Simulation summary

amorphous InGaZnO4 of low density (5.53 g/cm³), O atom (bonded to 2 In and 1 Ga; 2.90 Å from the defect) at interstitial H (charge -1; as H on metal; nearest metals Ga at 1.5 Å, Ga at 2.5 Å, Zn at 2.8 Å, Ga at 3.3 Å and Ga at 3.4 Å) by r²SCAN (remark: such values missed their lab check; a learned potential made the glass; usually not the lowest form at this charge; includes a lasting rearrangement of the glass) → oxygen-17 quadrupolar coupling C_Q 4.38 MHz, η<sub>Q</sub> 0.70